Computed values

Formula; Space group; Method; Incompressibility [GPa]
half-Heusler ScNiSb; F-43m; PET-OMat-S (machine-learned potential); 104
CsCl-type LiAg; Pm-3m; RPBE; 35
GeSnO2; P4mm; rev-vdW-DF2; 44
ScNO4; I4_1/amd; DFT (PBEsol); 133
YScGaN3; Pmmm; PET-MAD-S 1.6+D3(BJ) (machine-learned potential); 189
Pb2SnSe3; P-3m1; DFT (PBE); 47
full-Heusler MnRh2Sn; -; PET-OMat-S (machine-learned potential); 167
Sc3AlGe; Pm-3m; DFT (PBE); 61
Fe4Co3Mn; Im-3m; DFT (PBEsol); 217
Hg2SeTe; P3m1; DFT-LDA; 51
NbIr3; Pm-3m; DFT (PBE); 318
MnFe2; Fmmm; PET-OMat-S (machine-learned potential); 169